Simulation summary

bare Mo(110), tricarbonyl(cycloheptatriene)molybdenum adsorbed on a full inhibitor layer of aniline (bound by aniline → C6H6N* + ½ H2; 2.6 per nm²), less one molecule per cell,, 1.54 nm² cell, gas at 10 Pa by transition-state theory on optB88-vdW//r2SCAN+rVV10 (remark: not checked against measurements; the adsorbed molecule has taken so much charge that it has all but reacted; with estimated vibrations) => log10(equilibrium coverage) of the molecularly adsorbed species at 250 °C, as a fraction of sites and with reactions neglected 0.0
the aqueous cleavage of the Ge-H bond of GeH2(GeH3)-H (a cluster model of germanium) by HF, 3 further explicit waters, etchant at 1 mol/L, direct path with no adduct by ωB97M-V/SMD//B3LYP-D4 (remark: this method missed its lab check) => electronic energy of the pre-reaction complex with respect to the separated reactants -17.2 kJ/mol, electronic energy of the transition state relative to the separated reactants (Ge-F forms, Ge-H breaks and 4 H transfers) 99.9 kJ/mol, electronic energy of the product complex relative to the isolated reactants -8.9 kJ/mol
clean Si(100)-p(2×2) with buckled dimers, band of the antisymmetric C-H stretch of CH3 bonded to N (the higher in wavenumber of 2 such; 2 modes per cell) at the reacting site after the step SiMe3(NMe2) → SiMe3* + NMe2*, 1.2 nm² per periodic cell by DFT-PBEsol (remark: not checked against measurements; the product may have lower forms; rough, from few k-points) => integrated IR absorption intensity per cell, summed over both in-plane polarisations 27 km/mol
β-Si3N4 (0001) with surface densities of 6.0 nm⁻² for NH2 and 6.0 nm⁻² for NH, C atom (in C2H6In; bonded to 3 H and In; one of 2 alike) of the adsorbed product of the step N-H* + InMe3 → N-InMe2* + CH4, adsorbed at a surface density of 0.67 × 10¹⁴ per cm² by PBEsol ΔSCF on r2SCAN+rVV10 geometries (remark: not checked against measurements; the product may have lower forms) => chemical shift ΔE_b of the C 1s core level relative to C with 3 H and one In as bonded neighbours in an isolated In(CH3)3 molecule -2.03 eV
InGaZnO4 (P2/m), Si on Ga's site next to a vacancy of O, with its cations ordered, on the O site with 1 Ga + 3 In neighbours at a mean 2.15 Å, net spin 0 μB at charge +3 and 1 μB at charge +2 by DFT (r2SCAN) (remark: one charge is never the lowest (negative U); the pair isn't bound at some charges) => configuration-coordinate difference ΔQ between the q = +3 and q = +2 equilibrium geometries 3.15 amu^½ Å, ΔR_max between charge states +3 and +2 0.16 Å
Si0.5Ge0.5(100)-(2×1), with one H on each dimer atom, reaction Si-H* + SiH2Cl2 → Si-SiH2Cl* + HCl (ligand exchange on a hydrogen-ended surface), 1.22 nm² cell by transition-state theory on rev-vdW-DF2//r2SCAN+rVV10 (remark: not checked against measurements; one random arrangement of the alloy) => log10 of the rate in s⁻¹ per unoccupied site for gas-phase reactant at 1 Torr crossing the barrier at 100 °C -17.8, log10 of the rate in s⁻¹ per unoccupied site for gas-phase reactant at 1 Torr crossing the barrier at 200 °C -13.6, log10 of the rate in s⁻¹ per unoccupied site for gas-phase reactant at 1 Torr crossing the barrier at 300 °C -10.9, log10 of the rate in s⁻¹ per unoccupied site for gas-phase reactant at 1 Torr crossing the barrier at 400 °C -8.9, log k (base 10, s⁻¹) referenced to the adsorbed state, T = 100 °C -9.7, log k (base 10, s⁻¹) referenced to the adsorbed state, T = 200 °C -4.9
tetragonal copper dialuminide (I4/mcm, tetragonal), N at an interstitial site, p(N2) = 1 bar, compound formation neglected by RPBE on rescaled r2SCAN geometries (remark: not checked against measurements; beyond the dilute limit, so only a formal value) => log10 of the nitrogen solubility (atoms per host atom) at 100 °C 5.6, log10 of the nitrogen solubility (atoms per host atom) at 400 °C 0.9, log10 of the nitrogen solubility (atoms per host atom) at 800 °C -1.3
helium–yttrium neutral-atom pair in isolation, lowest unrestricted SCF solution located by scalar-relativistic r2SCAN => spin-squared expectation value ⟨S²⟩ at 0.7 Å 3.76, spin-squared expectation value ⟨S²⟩ at 0.8 Å 3.75, spin-squared expectation value ⟨S²⟩ at 0.9 Å 3.75, spin-squared expectation value ⟨S²⟩ at 1 Å 0.90, spin-squared expectation value ⟨S²⟩ at 1.1 Å 0.96, spin-squared expectation value ⟨S²⟩ at 1.2 Å 1.02
OH-terminated α-Al2O3(0001) with 15.3 bridging OH nm⁻², band of the symmetric Si-C stretch of CH3 bonded to Si (mixed with the skeletal bend at Al bonded to six O; one mode per cell) at the reacting site after the step O-H* + SiMe3Cl → O-SiMe3* + HCl, 1.4 nm² per periodic cell by r2SCAN+rVV10 (remark: such values missed their lab check in r2SCAN+rVV10; the product may have lower forms; less sure, as it couples to atoms that were held) => harm. freq. 643 cm⁻¹
cyclo[CH2CH2CH2CH2CH2CH2]* ⟶ cyclo[CH2CH2CH2CH2CH2CH]* + H* on Al3Ti(110) with Al termination by rev-vdW-DF2 (remark: this method missed its lab check) => transition-state energy relative to the adsorbed reactant 1.65 eV, saddle-point energy with respect to the gaseous reactant 1.24 eV
aluminum nitride, N-site Cl, charge -1, spin 1/2, about Cs symmetry, nucleus: Al with 4 N at 1.87 to 1.90 Å, 5.22 Å from the atom with the most spin, mean of 2 alike by hybrid DFT (HSE06) => atomic spin population (Voronoi partitioning) 0.003 electrons, integrated s spin density inside the atomic PAW sphere 0.001 electrons, atomic p spin population ρ_p (PAW sphere) 0.001 electrons
pseudomorphic Nb on Mo(100) by rev-vdW-DF2 (remark: the same calculation in r2SCAN+rVV10 missed its lab check on wetting; the program warned about an electronic state) => E_b(1 ML) = (E_slab + N E_atom − E_ML/slab)/N 7.80 eV
pristine Ru(0001), reaction Hf(NMe2)4 → C8H23HfN4* + H* (by C-H scission; Hf(NMe2)4 = tetrakis(dimethylamido)hafnium) at a full inhibitor layer of aniline (bound by aniline → C6H6N* + ½ H2; 1.9 per nm²), 1.57 nm² surface unit cell, gas-phase pressure of 10 Pa by transition-state theory on optB88-vdW//r2SCAN+rVV10 (remark: not checked against measurements; assumes that the H is carried off; with estimated vibrations) => log10(net TOF / s⁻¹) at 150 °C, without competing reactions 3.1, log10(net TOF / s⁻¹) at 250 °C, without competing reactions 1.2, log10(net TOF / s⁻¹) at 350 °C, without competing reactions 0.0
dried amorphous SiO2, with strained, exposed Si and 1.4 free OH per nm², reaction Hf(NMe2)4 → HfC4H12N2* + C2H6N* + C2H6N* (Hf(NMe2)4 = tetrakis(dimethylamido)hafnium) at a full inhibitor layer of butanethiol (bound by BuSH → C4H9S* + H*; 0.7 per nm²), 1.45 nm² cell, gas at 10 Pa by transition-state theory on HSE06-D3(BJ)//r2SCAN+rVV10 (remark: not checked against measurements; an unconfirmed saddle; one patch of a glass that a learned potential made; the slab has a lower form; with estimated vibrations) => log10 of the rate constant from the adsorbed state in s⁻¹ at 250 °C 2.6
zinc oxide, Zn-site Na next to O-site F, charge state 0 by DFT (r2SCAN) => mean Bader charge on 2 O atoms at 3.7 Å from the defect centre -1.27 e, mean Bader charge on 2 O atoms at 4.0 Å from the defect centre -1.27 e, mean Bader charge on 2 Zn atoms at 4.2 Å from the defect centre 1.27 e
monoclinic HfO2(001) between TaN(001) electrodes, Hf atom (bonded to 6 O at 2.02 to 2.64 Å and 1 N at 2.23 Å; 2.5 Å into the monoclinic HfO2(001) from the electrode's outer plane) in a stack by LAK ΔSCF on r2SCAN geometries (remark: atoms' shifts narrowly missed their lab check; one small model of the interface; the stack has a lower, rebuilt form; a final state screened by an electron from the metal, up to 1 eV under the poorly screened one; the oxide's binding energies are probably too high) => Hf 4f binding energy relative to gas-phase HfF4 (solid referenced to the Fermi level, gas to the vacuum level) -7.88 eV